Computed values

We ran OFR2 on Mo₃SnS₇Te in P3m1 (uniaxially strained by +0.5% along [11̄00]) and found that its density of states within about 0.4 eV of the Fermi energy is 0.090 states/eV per atom. When TiTa₂AlC₂ in P6₃/mmc (fixed TiMo₂AlC₂ cell) is calculated with HISS, the density of states within about 0.4 eV of the Fermi energy is 0.209 states/eV per atom. When CoRhSi₄ in I422 is calculated with AM05, the density of states within about 0.4 eV of the Fermi energy is 0.344 states/eV per atom and the highest zone-center phonon frequency of the computed cell is 441.0 cm⁻¹. We ran mBEEF on FeCo₂GaC in P4/mmm and found that its density of states within about 0.4 eV of the Fermi energy is 0.532 states/eV per atom, its spin polarisation near the Fermi level is -27.82 % and its highest spin moment of any atom is 2.193 μB. We ran MS-PBEl on Nb₆CN₂ in P3̄1m and found that its density of states within about 0.4 eV of the Fermi energy is 0.362 states/eV per atom and its alloy formation enthalpy from the P3̄1m parent compounds Nb₂N and Nb₂C is -8.591 meV/atom. We ran PBEsol on Hf₂TiZr₆Ag₃ in Cmmm and found that its density of states within about 0.4 eV of the Fermi energy is 0.848 states/eV per atom, its G_VRH is 46.89 GPa, its Young's modulus E in the Hill approximation is 123.5 GPa, its highest zone-center phonon frequency of the computed cell is 207.7 cm⁻¹, its alloy formation enthalpy from the P4/mmm parent compounds HfZr₂Ag and TiZr₂Ag is 4.887 meV/atom and its isotropic Poisson ratio (VRH) is 0.317. We ran HSE12 on VMoSi₂Ge₂ in Cm and found that its density of states within about 0.4 eV of the Fermi energy is 0.265 states/eV per atom and its alloy formation enthalpy from the C2/m parent compounds VMoSi₄ and VMoGe₄ is 26.99 meV/atom. When Mo2InGaO8 in Imm2 is calculated with r2SCAN, the density of states within about 0.4 eV of the Fermi energy is 0.238 states/eV per atom, the spin polarisation near the Fermi level is 79.08 %, the highest zone-center phonon frequency of the computed cell is 742.3 cm⁻¹, the highest spin moment of any atom is 0.897 μB and the alloy formation enthalpy from the I41md parent compounds MoGaO₄ and MoInO₄ is 14.43 meV/atom. When Si2GeC in P-4m2 is calculated with LAK, the density of states within about 0.4 eV of the Fermi energy is 0.107 states/eV per atom. We ran PBEsol on Ga7N3Sb3As in P1 and found that its density of states within about 0.4 eV of the Fermi energy is 0.133 states/eV per atom and its alloy formation enthalpy from the R3 parent compounds Ga₇N₃As₄ and Ga₇N₃Sb₄ is 11.75 meV/atom. We ran HSE06 on Y₂ZnAl₃ in P6₃/mmc and found that its density of states within about 0.4 eV of the Fermi energy is 0.517 states/eV per atom, its G_VRH is 53.74 GPa, its Young's modulus E in the Hill approximation is 130.8 GPa, its C11 is 159.8 GPa, its C12 is 44.84 GPa and its C13 is 40.96 GPa. We ran optB86b-vdW on FePtNi₁₀ in C2/m and found that its density of states within about 0.4 eV of the Fermi energy is 1.314 states/eV per atom, its spin polarisation near the Fermi level is -56.69 % and its highest spin moment of any atom is 2.891 μB. When Al₂InP₃ in P6₃22 (-3.6% equibiaxial strain in (101̄0)) is calculated with TM, the density of states within about 0.4 eV of the Fermi energy is 0.235 states/eV per atom, the energy relative to the unstrained structure is 24.31 meV/atom and the average of the two in-plane principal stresses (tension taken as positive) is -6.569 GPa. When AuAg2 in C2/m is calculated with PBEsol, the density of states within about 0.4 eV of the Fermi energy is 0.248 states/eV per atom. We ran r2SCAN on Ti₂CrMo₃ in R3̄m and found that its density of states within about 0.4 eV of the Fermi energy is 0.629 states/eV per atom, its highest zone-center phonon frequency of the computed cell is 372.3 cm⁻¹ and its alloy formation enthalpy from the Fd3̄m parent compounds TiCr₂ and TiMo₂ is 17.42 meV/atom. We ran r2SCAN on Y₆SbO₁₂ in R3̄ and found that its density of states within about 0.4 eV of the Fermi energy is 0.556 states/eV per atom.